DFT results

When monoclinic ordered Mg₀.₂₅Cd₀.₇₅Te₀.₇₅S₀.₂₅ (Cm) is calculated with PET-MAD-S 1.6 (machine-learned potential), the volume is 32 Å³ per atom.

We ran r2SCAN on Sr2Au2ZnSi5 (Amm2) (-0.5% uniaxial strain along [100]) and found that its longest distance from Zn to its first shell of neighbours is 2.610 Å and its mean transverse strain is 0.149 %.

When tetragonal CoAgNi₄Ga₂ (I4/mmm) is calculated with SCAN+rVV10 (remark: doubtful: it includes the strain energy of another functional's geometry), the formation energy is -0.1 eV per atom.

When rhombohedral LiCuHfBr₆ (R3) (shear strain of +2.25% between the [11̄00] and [0001] directions) is calculated with rVV10, the energy relative to the unstrained cell is 0.240 meV/atom and the shear stress is 0.126 GPa.

When tetragonal ordered Cd₀.₅Hg₀.₅Se (P4̄m2) is calculated with OFR2, the energy of mixing from CdSe and HgSe in the F-43m structure is 5.065 meV/atom.

When RbIrS2 (R-3m) is calculated with PBEsol, the hole mass (harmonic mean over directions) is 0.798 m_e, the shear modulus (Hill average) is 44.13 GPa, the Young's modulus (Hill average) is 111.3 GPa, the elastic constant C11 is 181.9 GPa and the elastic constant C12 is 53.13 GPa.

We ran r2SCAN on ZnS (P3m1) (+3.6% shear strain between [0001] and [1-100]) and found that its lowest optical phonon at the zone centre (negative if imaginary) is 33.48 cm⁻¹, its mean electronic relative permittivity is 5.414 and its long-wavelength refractive index (mean over directions) is 2.327. Experimentally, unstrained ZnS (phase not stated) has a refractive index of 2.36 (at 600 nm). Experimentally, unstrained ZnS (zincblende, F-43m) has an electronic permittivity of 5.14.

We ran PET-MAD-S 1.6 (machine-learned potential) on triclinic Pd₃Au₃Cu₃In₂Sn (P1̄) and found that its volume is 16 Å³ per atom.